r2SCAN+rVV10 gives atomic H adsorbed on bare Si(111), with adatoms and rest atoms (2×2) (coverage 0.65 per nm²) (remark: the gap nearly closes, so it's sensitive to the cell and method) a VL shift upon adsorption of -0.04 eV and an absolute net spin population of the adsorbate from Hirshfeld analysis of 0.00 μB.
rev-vdW-DF2 predicts that surface-bound SiI₂ on silicon-terminated C54-TiSi₂(111) (remark: this method missed its lab check; some starts fell apart, so it may be short-lived) has an adsorption energy (negative values indicate binding) of -2.22 eV and an E_form (ref. HI(g), SiH₄(g), H₂(g)) of -2.31 eV.
B3LYP-D4/C-PCM predicts that the transition state in the aqueous cleavage of the Ta-O bond of TaO(OH)2-OTaO(OH)2 (a cluster model of Ta2O5) by OH⁻ (3 further explicit waters, etchant at 1 mol/L, hydrolysis; at this point: Ta-O breaks) has a d(Ta–O) for the bond to the leaving group of 3.217 angstrom and an imaginary frequency magnitude of 85 1/cm.
HSE06 predicts that polar orthorhombic (Pca21) ZrO₂ with Sn on 12.5% of the cation sites (stress-free, one quasi-random Zr28Sn4O64 cell) (remark: not checked against measurements) has a bulk modulus (Voigt–Reuss–Hill average) of 150 GPa and an isotropic aggregate shear modulus, (GV + GR)/2 of 93 GPa.
r2SCAN+rVV10//rev-vdW-DF2 predicts that HF* + O* → OH* + F* on Co(0001) (remark: not checked against measurements) has a reaction energy at infinite separation of the adsorbed species of -1.21 eV.
r2SCAN gives an added Mo atom in hydrogenated amorphous silicon carbide with 42% H (SiC:H) (charge +2, Fermi level at mid-gap, mean over cells' lowest sites) (remark: not checked against measurements; the glass is a bond-switching model) a solution energy referenced to bulk Mo of 4.90 eV and a dissolution energy with respect to a free Mo atom of -0.71 eV.
LAK + Boltzmann transport with a constant relaxation time gives A15 Nb₃Os (Pm-3n) (r2SCAN structure) (remark: the same calculation in r2SCAN missed its lab check on Hall coefficients for a constant mean free path) an ordinary Hall coefficient R0 in the weak-field limit at 295 K (negative for electron-like carriers) of -0.058 ×10⁻¹⁰ m³/C.
B2GP-PLYP-D3(BJ)//ωB97X-D3(BJ) predicts that the gas-phase reaction e + BiO → Bi⁺ + O + 2e (remark: not checked against measurements; an atom's spin-orbit lowering may be too small) has a thermodynamic threshold (T = 0 K) of 11.00 eV.
LAK on r2SCAN geometries predicts that an In atom (bonded to 5 O; to 6 O without the defect; 2.60 Å from the defect) at interstitial H (charge +1; as a hydroxyl; nearest metals Ga at 2.4 Å, In at 2.6 Å, In at 2.6 Å, In at 2.9 Å and In at 3.2 Å) in amorphous In-Ga oxide (In:Ga = 1:1) (remark: such values missed their lab check, which had only other elements; a learned potential made the glass) has a ¹¹⁵In quadrupole coupling C_Q (eQV_zz/h) of 343 MHz.
PBE0-D3(BJ) predicts that the gas-phase reaction Ti(OMe)3(OtBu) → Ti(OMe)2(OtBu) + OMe (remark: not checked against measurements) has a bond dissociation enthalpy at 298 K of 372.7 kJ/mol and a molar reaction entropy Δ_rS_m at 298 K and 1 bar of 183 J/(mol K).
r2SCAN+rVV10 gives a shorted capacitor of polar (Pca21) Hf0.5Zr0.5O2 (001) between IrAl(110) electrodes (8 cation planes thick, ordered alloy, CsCl-type IrAl strained to fit the film, abrupt single-domain model, polarization counted from cubic fluorite, polarized from bottom to top, with one O moved from the film's outermost layer into the electrode at the bottom interface, one per 79 Å², neutral cell) (remark: not checked against measurements) a defect-induced Bader electron gain of the bottom electrode's own atoms of -0.43, an electrons transferred from defect to top-electrode atoms (Bader) of 0.04, a Bader charge of the moved O of -1.42 e and a depth of the moved O past the electrode's first metal plane of 0.75 Å.
RPBE//r2SCAN+rVV10 predicts that the reaction GeH4(g) + H* → GeH3* + H2(g) (exchange with a surface group; the molecule's Ge atom gives one of its own H atoms to the leaving group, and takes the surface's) at a surface Ge atom next to Ge on H/Si(001)-(2×1) (2.36 nm² cell) (remark: not checked against measurements) has an E_ads before reaction (negative = bound) of 0.18 eV, an energy of the separated products relative to the separated reactants of -0.23 eV, a reaction energy to the adsorbed product state, referenced to the separated reactants, before desorption of -0.22 eV and a desorption energy of the gaseous product of -0.01 eV.